First-principles data

| Crystal | Space group | Method | Density of states at the Fermi level [per eV per atom] |
|---|---|---|---|
| SrRhGeN | P4/nmm, no. 129 | r2SCAN | 0.12 |
| Sr2IrCu3Ge4 | P-4m2, no. 115 | r2SCAN | 0.42 |
| Ti4Sb3 | I-43d, no. 220 | r2SCAN | 0.88 |
| V4FeGaC2 | P-6m2, no. 187 | r2SCAN | 0.47 |
| V6O11 | Cmcm | r²SCAN+U | 0.029 |
| Yb2MgSi2 | P4/mbm, no. 127 | r2SCAN | 1.47 |
| Sc7Si2Te2 | Imm2, no. 44 | r2SCAN | 0.59 |
| ScZr2Co3 | P-3m1 | r2SCAN | 0.42 |
| Ag5AsS5 | C2/m, no. 12 | r2SCAN | 0.38 |
| Ba2YB18 | P4/mmm | r2SCAN | 0.054 |
| Ni2PdZn4 | I4/mmm, no. 139 | r2SCAN | 0.35 |
| GdScSi | I4/mmm, no. 139 | r2SCAN | 0.45 |